Simulation summary

Compound	Space group	Method	Remark	Directional harmonic mean hole mass ⟨1/mh*⟩⁻¹ [m_e]
Na2BiIO6	Fm-3m	r²SCAN	doubtful: two programs disagree under PBEsol	0.556